Calculated properties

Y7HfPd8Bi8 in F-43m, (210) surface | r2SCAN | surface energy: 1.10 J m-2
(20-21)-oriented D019 WIr3 surface in P63/mmc | r²SCAN+rVV10 | work function Φ: 5.33 eV